## Ge2 N8 Si3 Sn1 [Pm, No. 6], -3% uniaxial strain along [100]
SevenNet-0 (machine-learned potential) results
E_strained − E_unstrained: 5.419 meV/atom
longitudinal stress in uniaxial tension (+) or compression (−): -4.613 GPa

## B2 Mn1 Ni1 P2 [Pm, No. 6], -2.4% biaxial strain in the (010) plane
MACE-MPA-0 (machine-learned potential) results
E_strained − E_unstrained: 10.59 meV/atom
mean in-plane normal stress in the tension-positive convention: -6.737 GPa

## Cu4 Ni1 [R3̄m, No. 166], +2.4% uniaxial strain along [0001], other dimensions held
PET-OMat-S (machine-learned potential) results
E_strained − E_unstrained: 5.296 meV/atom
longitudinal stress in uniaxial tension (+) or compression (−): 5.944 GPa

## Ge7 Se5 Sn1 Te3 [Pm, No. 6], +1.5% biaxial strain in the (001) plane
rev-vdW-DF2 results
E_strained − E_unstrained: 3.024 meV/atom
mean in-plane normal stress in the tension-positive convention: 1.264 GPa

## Mn1 O4 Sr2 [I4/mmm, No. 139], +1.6% biaxial strain in the (001) plane, other dimensions held
CHGNet 0.3.0 (machine-learned potential) results
E_strained − E_unstrained: 3.217 meV/atom
mean in-plane normal stress in the tension-positive convention: 2.382 GPa

## Hf1 O6 Sr2 Zr1 [P2₁/c, No. 14], +1.6% biaxial strain in the (001) plane
MACE-MPA-0 (machine-learned potential) results
E_strained − E_unstrained: 6.329 meV/atom
mean in-plane normal stress in the tension-positive convention: 4.378 GPa

## Ba2ZrS4 [I4/mmm], -0.5% biaxial strain in the (001) plane
DFT-PBEsol results
E_strained − E_unstrained: 0.635 meV/atom
mean in-plane normal stress in the tension-positive convention: -0.703 GPa

## ordered Ge₀.₅Si₂.₅N₄ [I4̄, No. 82], +4.5% biaxial strain in the (100) plane, other dimensions held
PET-OMat-S (machine-learned potential) results
E_strained − E_unstrained: 62.77 meV/atom
mean in-plane normal stress in the tension-positive convention: 20.31 GPa